Computed values

* WCr5 in C2/m: HSE12s DOS near EF (about ±0.2 eV) 0.418 states/eV per atom
* Ba1 Mo1 O6 W1 in No. 149: SCAN net magnetic moment μ 0.22 μB per atom
* Cd1 I4 V1 in No. 12, sheet, N = 2 layers: DFT-LDA net magnetic moment μ 0.50 μB per atom
* Hg2 S5 Se3 Zn6 in No. 160, As(Se) defect (site 1 of 3), site fraction 1/9: SOGGA (remark: doubtful) total magnetic moment per cell 0.246 μ_B, largest single-site spin moment (m_max) 0.046 μ_B
* Au in R-3m, (0001) surface, 4.8 Å film: GGA-PBEsol (remark: doubtful) vacuum work function 5.62 eV; vs expt.: Au (Fm-3m): work function = 5.1 eV (photoelectric)
* Cu1 Hf5 Rh4 in No. 123, neutral Cu(Rh) defect (next to 1 Cu, 8 Hf and 5 Rh), 40-atom supercell, referenced to the pure elements: r2SCAN meta-GGA E_f 1.46 eV
* CdSb2 in P-3m1, P substituting for Sb, 1 in 18: DFT-LDA (remark: doubtful: it includes the strain energy of another functional's geometry) ΔE_sub 0.29 eV
* ordered MgSe0.5Te0.5 in No. 166: SCAN (remark: doubtful: it includes the strain energy of another functional's geometry) formation energy from the elements -1.14 eV per atom
* Cu2 Ni3 Sn2 (010) in No. 8, 3.9-Å-thick slab: GGA-PBEsol surface energy γ 1.28 J m-2
* Ag6Cu in R-3, (10-11) surface, 14.2 Å film: r2SCAN meta-GGA average distance from each atom to its closest neighbor 2.767 angstrom, film thickness measured between the outermost atomic centers 13.34 angstrom, min. internuclear distance 2.690 angstrom
* Al4 Fe1 Mn3 in No. 123, Ga(Fe) defect, site fraction 1/4: r2SCAN meta-GGA (remark: doubtful: it includes the strain energy of another functional's geometry) ΔE_sub -0.38 eV
* Y5Ir2Sb in I4/mcm, La substituting for Y (3-fold site), 5% La: v2-sregTM DOS near EF (about ±0.4 eV) 0.875 states/eV per atom
* In1 Pd1 Pt1 Y1, (110) film, ≈12 Å thick, In → Al substitution at the outermost In sites: r2SCAN meta-GGA vacuum work function 3.45 eV
* Ag2 Cu1 Sb1 Se4 (100) in No. 121, 5.7-Å-thick slab: rev-vdW-DF2 DOS near EF (about ±0.2 eV) 0.484 states/eV per atom
* CoPd3Ni3 in R3m: MACE-MPA-0 (machine-learned potential) C44 65.05 GPa, Poisson's ratio (Voigt–Reuss–Hill average) 0.322, longitudinal wave velocity of the polycrystalline aggregate 5.247 km s⁻¹, transverse wave speed cT in a polycrystalline solid 2.688 km s⁻¹, Debye temperature derived from elastic moduli 380.2 K
* VW3Cr4 in P4/mmm, Ti substituting for V, 1 in 4: GGA-PBEsol DOS near EF (about ±0.4 eV) 0.595 states/eV per atom